r2SCAN predicts that Al3 Ca2 Cu1 (P6₃/mmc) has a mean imaginary dielectric constant ε₂ due to interband transitions at wavelengths of 800 to 2500 nm of 49.
r2SCAN+rVV10 predicts that Y4PdTeSe2 (P2/m) has a mean imaginary dielectric constant ε₂ due to interband transitions at wavelengths of 800 to 2500 nm of 21.
r2SCAN predicts that Y2PdSn3 (Cm) has a mean imaginary dielectric constant ε₂ due to interband transitions at wavelengths of 800 to 2500 nm of 43.
r2SCAN predicts that Pt1 Ru3 V2 (I4₁/amd) has a mean imaginary dielectric constant ε₂ due to interband transitions at wavelengths of 800 to 2500 nm of 77.
r2SCAN gives Al1 Cu1 Ga1 Zr1 (Pmmm) a mean imaginary dielectric constant ε₂ due to interband transitions at wavelengths of 800 to 2500 nm of 20.
r2SCAN gives BaMgAu4Zn2 (R-3m) a mean imaginary dielectric constant ε₂ due to interband transitions at wavelengths of 800 to 2500 nm of 46.
r2SCAN gives MgInSi (P21/m) a mean imaginary dielectric constant ε₂ due to interband transitions at wavelengths of 800 to 2500 nm of 32.
r2SCAN gives Mo2 Pt1 Rh5 (Amm2) a mean imaginary dielectric constant ε₂ due to interband transitions at wavelengths of 800 to 2500 nm of 56.
r2SCAN gives Pt1 Se3 Y4 (I4/mmm) a mean imaginary dielectric constant ε₂ due to interband transitions at wavelengths of 800 to 2500 nm of 14.
r2SCAN+rVV10 gives La2 Sb1 Sn1 (Cmcm) a mean imaginary dielectric constant ε₂ due to interband transitions at wavelengths of 800 to 2500 nm of 14.
r2SCAN predicts that Hf1 Ir3 Ti2 (P4/mmm) has a mean imaginary dielectric constant ε₂ due to interband transitions at wavelengths of 800 to 2500 nm of 37.
r2SCAN predicts that Cu4 Sc1 Si4 Y2 (Immm) has a mean imaginary dielectric constant ε₂ due to interband transitions at wavelengths of 800 to 2500 nm of 20.
r2SCAN+rVV10 predicts that In1 La3 Te2 (Immm) has a mean imaginary dielectric constant ε₂ due to interband transitions at wavelengths of 800 to 2500 nm of 22.
r2SCAN gives Au4 Fe1 (I4/mmm) a mean imaginary dielectric constant ε₂ due to interband transitions at wavelengths of 800 to 2500 nm of 27.
r2SCAN predicts that Co2 Rh1 Se6 (C2/m) has a mean imaginary dielectric constant ε₂ due to interband transitions at wavelengths of 800 to 2500 nm of 18.
r2SCAN predicts that B2 Co1 Ti2 (Cmmm) has a mean imaginary dielectric constant ε₂ due to interband transitions at wavelengths of 800 to 2500 nm of 25.
r2SCAN predicts that As2 Sb3 Sc6 Te1 (C2/m) has a mean imaginary dielectric constant ε₂ due to interband transitions at wavelengths of 800 to 2500 nm of 9.1.
r2SCAN gives Cu1 Mg1 Si2 Sr1 (I4̄m2) a mean imaginary dielectric constant ε₂ due to interband transitions at wavelengths of 800 to 2500 nm of 8.8.
r2SCAN predicts that manganese (Cmcm) has a mean imaginary dielectric constant ε₂ due to interband transitions at wavelengths of 800 to 2500 nm of 25.
r2SCAN gives PdCu2 (I4/mmm) a mean imaginary dielectric constant ε₂ due to interband transitions at wavelengths of 800 to 2500 nm of 25.
r2SCAN predicts that Ba2Pd3 (Cmce) has a mean imaginary dielectric constant ε₂ due to interband transitions at wavelengths of 800 to 2500 nm of 17.
r2SCAN predicts that C1 Pd1 Ti2 (P6₃/mmc) has a mean imaginary dielectric constant ε₂ due to interband transitions at wavelengths of 800 to 2500 nm of 35.
r2SCAN gives As4 Hf1 Rh6 (P6̄m2) a mean imaginary dielectric constant ε₂ due to interband transitions at wavelengths of 800 to 2500 nm of 27.
r2SCAN gives Ga2 N2 Ta1 Ti3 (P3m1) a mean imaginary dielectric constant ε₂ due to interband transitions at wavelengths of 800 to 2500 nm of 31.